reaction Ti(N(CH3)2)2(NH2)* → Ti(N(CH3)2)2* + NH2* on N/Ti-terminated TiN(100)
functional: rev-vdW-DF2
remark: this method puts whole depositions too far uphill
reaction energy for separately adsorbed reactants and products: 1.08 eV

native-oxide model for ruthenium consisting of a disordered RuO2 layer on Ru(0001) with 3.8 OH per square nanometre, reaction OH* + Hacac → acac* + H2O (Hacac = acetylacetone (enol)), 1.57 nm² cell
functional: optB88-vdW//r2SCAN+rVV10
remark: not checked against measurements; its electronic state is in doubt; one patch of a glass that a learned potential made
final-state energy with products adsorbed, relative to reactants at infinite separation: -0.52 eV
reaction energy from the separated reactants to the separated products: -0.28 eV
E_des of the gaseous product: 0.24 eV

amorphous HfO2 surface with an OH density of 6.7 nm⁻², reaction O-H* + HfCp2Cl2 → O-Hf(C5H5)Cl2* + CpH (HfCp2Cl2 = dichlorobis(cyclopentadienyl)hafnium) at a full inhibitor layer of acetylacetone (enol) (bound by Hacac + OH* → C5H7O2* + H2O; 3.3 per nm²), less one molecule per cell,, 1.19 nm² cell
functional: HSE06-D3(BJ)//r2SCAN+rVV10
remark: not checked against measurements; one patch of a glass that a learned potential made
final-state energy with products adsorbed, relative to reactants at infinite separation: 0.62 eV
reaction energy from the separated reactants to the separated products: 0.24 eV

reaction chain-C6* → CCCCC* + C* on Ni/Si-terminated NiSi(111), chain-C6: a chain of bare carbon atoms
functional: r2SCAN+rVV10//rev-vdW-DF2
remark: not checked against measurements; the surface itself rearranges
reaction energy for separately adsorbed reactants and products: 0.10 eV

clean (0001) facet of Ru, reaction HfCl4 → HfCl3* + Cl* at a full inhibitor layer of butanethiol (bound by BuSH → C4H9S* + ½ H2; 5.7 per nm²), less one molecule per cell,, 1.57 nm² cell
functional: optB88-vdW//r2SCAN+rVV10
remark: not checked against measurements
final-state energy with products adsorbed, relative to reactants at infinite separation: -0.82 eV

amorphous SiO2 surface with an OH density of 4.1 nm⁻², reaction O-H* + AlMe2(OiPr) → O-AlMe(OiPr)* + CH4 (AlMe2(OiPr) = isopropoxodimethylaluminium) at a full inhibitor layer of acetic acid (bound by AcOH + OH* → C2H3O2* + H2O; 3.4 per nm²), 1.45 nm² cell
functional: HSE06-D3(BJ)//r2SCAN+rVV10
remark: not checked against measurements; one patch of a glass that a learned potential made; the separated products may be too high; the slab has a lower form
reaction energy from the separated reactants to the separated products: -2.34 eV

CH3C(CH)OH(a) → CH3C(C)OH(a) + H(a) on the Rh(111) facet
functional: r2SCAN+rVV10//rev-vdW-DF2
remark: not checked against measurements; the slab's lower magnetic state isn't used
reaction energy for separately adsorbed reactants and products: -0.49 eV

dissociation of Ti(N(CH3)2)* into Ti* and N(CH3)2* on Al-terminated Al3Ti(110)
functional: r2SCAN+rVV10//rev-vdW-DF2
remark: this method puts whole depositions too far uphill; the program warned about an electronic state
reaction energy for separately adsorbed reactants and products: 0.47 eV

the reaction CHCCHCHCHC* → CCHCHCHC* + CH* on Ir(111)
functional: optB88-vdW//rev-vdW-DF2
remark: not checked against measurements
reaction energy for separately adsorbed reactants and products: -0.55 eV

BPSG (Si28B6P4O75 model, Si:B:P = 14:3:2), reaction B-O + NH3 → B-NH2 + H-O of one molecule with one B-O bond, mean over 3 typical bonds
functional: PBE0-D3(BJ) on r2SCAN+rVV10 geometries
remark: the same calculation in r2SCAN+rVV10 missed its lab check on reaction energies; the glass is a bond-switching model
reaction energy relative to the gas-phase molecule and the pristine glass (negative = exothermic): 0.14 eV

reaction Ni(tmeda)Cl2* + SiI3* → Ni(tmeda)Cl* + SiClI3* on Si-terminated NiSi2(111), tmeda: tetramethylethylenediamine
functional: RPBE//rev-vdW-DF2
remark: this method puts whole depositions too far uphill
reaction energy for separately adsorbed reactants and products: -0.34 eV

Si(100)-(2×1), with one Cl on each dimer atom, reaction Cl* + Ge2H6 → H* + GeH2(GeH3)Cl, 1.18 nm² cell
functional: ωB97M-V//r2SCAN+rVV10
remark: not checked against measurements
final-state energy with products adsorbed, relative to reactants at infinite separation: -0.06 eV
reaction energy from the separated reactants to the separated products: 0.22 eV
E_des of the gaseous product: 0.29 eV

CH3CH* dissociation to CH2CH* + H* on the IrAl(110) surface exposing both Al and Ir
functional: RPBE//rev-vdW-DF2
remark: not checked against measurements
reaction energy for separately adsorbed reactants and products: -0.34 eV

amorphous Al2O3 surface with an OH density of 7.2 nm⁻², reaction O-H* + Ru(tmm)(CO)3 → O-Ru(CO)3(tmm·H)* (Ru(tmm)(CO)3 = tricarbonyl(trimethylenemethane)ruthenium) at a full inhibitor layer of bis(dimethylamino)dimethylsilane (bound by SiMe2(NMe2)2 + H* → SiC4H12N* + C2H7N; 1.8 per nm²), less one molecule per cell,, 1.11 nm² cell
functional: HSE06-D3(BJ)//r2SCAN+rVV10
remark: not checked against measurements; one patch of a glass that a learned potential made; the slab has a lower form
final-state energy with products adsorbed, relative to reactants at infinite separation: -0.09 eV

amorphous Si3N4 with 4.3 NH2 and 4.3 NH per nm², reaction Ru(PhEt)(Et-chd) → Ru(PhEt)* + Et-chd (Ru(PhEt)(Et-chd) = (1-ethyl-1,4-cyclohexadiene)(ethylbenzene)ruthenium) at a full inhibitor layer of butanal (bound by butanal → C4H8O*; 0.9 per nm²), 1.16 nm² cell
functional: rev-vdW-DF2//r2SCAN+rVV10
remark: not checked against measurements; its edge-sharing tetrahedra may be unusually reactive; one patch of a glass that a learned potential made; the slab has a lower form
reaction energy from the separated reactants to the separated products: 1.90 eV

HCl(ad) → Cl(ad) + H(ad) on PtSi(011) (Si termination, b < a < c)
functional: rev-vdW-DF2
remark: not checked against measurements
reaction energy for separately adsorbed reactants and products: -1.94 eV

dissociation of Al(N(CH3)2)F2* into AlF2* and N(CH3)2* on Al-terminated Al3Ta(110)
functional: rev-vdW-DF2
remark: this method puts whole depositions too far uphill
reaction energy for separately adsorbed reactants and products: 0.73 eV

borosilicate glass with four B to 15 Si (modelled as Si30B8O72), reaction B-O + NH3 → B-NH2 + H-O of one molecule with one B-O bond, at one 1.36 Å bond picked as typical, with the attacked B bonded to 3 O, and the leaving O to 1 B and 1 Si at an angle of 125° to the bond
functional: PBE0-D3(BJ) on r2SCAN+rVV10 geometries
remark: the same calculation in r2SCAN+rVV10 missed its lab check on reaction energies; the glass is a bond-switching model
reaction energy relative to the gas-phase molecule and the pristine glass (negative = exothermic): 0.16 eV

the reaction CH2* + O* → CH* + OH* on Mo(111)
functional: rev-vdW-DF2
remark: not checked against measurements
reaction energy for separately adsorbed reactants and products: 0.12 eV

the reaction SiH4* → SiH3* + H* on Mo/Si-terminated tetragonal MoSi2(110)
functional: optB88-vdW//rev-vdW-DF2
remark: not checked against measurements
reaction energy for separately adsorbed reactants and products: -0.03 eV

decomposition of adsorbed Ta((CH3)3CNH)(NH3) to adsorbed Ta(NH3) and (CH3)3CNH on the nitrogen-terminated (10-11) surface of ε-TaN
functional: optB88-vdW//rev-vdW-DF2
remark: this method puts whole depositions too far uphill
reaction energy for separately adsorbed reactants and products: 0.00 eV

the reaction AlH2F* → AlHF* + H* on Al/Ni-terminated NiAl(110)
functional: rev-vdW-DF2
remark: this method puts whole depositions too far uphill
reaction energy for separately adsorbed reactants and products: -0.11 eV

clean anatase TiO2(001), etch step F2(g) → F (on 1 O and 2 Ti) + F (on 1 Ti) (F2 breaking its F-F bond), 1.28 nm² cell
functional: RPBE//r2SCAN+rVV10
remark: not checked against measurements
reaction energy referenced to the separated reactants: -2.69 eV

reaction Mo((CH3)3CNH)(NH3)* → Mo((CH3)3CN)(NH3)* + H* on Mo/N-terminated β-Mo2N(001)
functional: RPBE//rev-vdW-DF2
remark: this method puts whole depositions too far uphill
reaction energy for separately adsorbed reactants and products: -0.02 eV